Computed values

W3MoC4 in Imm2; DFT-HSE06 (remark: doubtful: it includes the strain energy of another functional's geometry); formation energy from the elements: -0.21 eV/atom
KHfCl3 in P6_3/mmc; SCAN (remark: doubtful: it includes the strain energy of another functional's geometry); formation energy from the elements: -1.75 eV/atom
Pd2CoNiSb8 in P-1; GAM; formation energy from the elements: 0.03 eV/atom
Sc6Se2TeS3 in C2; PET-OMAD-S (machine-learned potential); formation energy from the elements: -1.76 eV/atom
Ti6CoNi2Pd3 in Cmmm; DFT-r2SCAN; formation energy from the elements: -0.41 eV/atom
cubic Cs2NaAlF6 in Fm-3m; PET-MAD-S 1.6 (machine-learned potential); formation energy from the elements: -3.45 eV/atom
V5MoFe4 in P4/mmm; vdW-DF2 (remark: doubtful: it includes the strain energy of another functional's geometry); formation energy from the elements: -0.11 eV/atom
Cr5Al in Cmmm; N12 (remark: doubtful: it includes the strain energy of another functional's geometry); formation energy from the elements: -0.02 eV/atom
V7W2Mo2 in C2/m; DFT-HSE06 (remark: doubtful: it includes the strain energy of another functional's geometry); formation energy from the elements: -0.08 eV/atom
Ta2NbRu3 in P4/mmm; DFT-r2SCAN; formation energy from the elements: -0.34 eV/atom
PbSn5S6 in C2/m; PET-MAD-S 1.6 (machine-learned potential); formation energy from the elements: -0.47 eV/atom
Fe5Ag4Ni in Pmmm; DFT-PBEsol; formation energy from the elements: 0.37 eV/atom
BaBiS2F in P4/nmm; DFT (LDA) (remark: doubtful: it includes the strain energy of another functional's geometry); formation energy from the elements: -2.00 eV/atom
Mg4Bi2N in I4/mmm; PET-OMat-S (machine-learned potential); formation energy from the elements: -0.37 eV/atom
Sc4RuAg3 in P4/mmm; DFT-r2SCAN; formation energy from the elements: -0.40 eV/atom
Si3C in P-6m2; N12 (remark: doubtful: it includes the strain energy of another functional's geometry); formation energy from the elements: 0.41 eV/atom